Crystal, Case, Method, Remark, ¹⁷O quadrupolar coupling constant C_Q [MHz]
amorphous InGaZnO4 with a low mass density of 5.53 g cm⁻³, "O atom (bonded to 2 In, 1 Ga and 1 Zn; to 1 In, 1 Ga and 1 Zn without the defect; 3.36 Å from the defect) at an O vacancy (charge 0; the missing O was bonded to 2 In and 1 Ga; nearest metals In at 1.5 Å, In at 2.0 Å, Ga at 2.9 Å, Ga at 3.2 Å and In at 3.2 Å)", HSE06 on r²SCAN geometries, such values missed their lab check; a learned potential made the glass, 4.72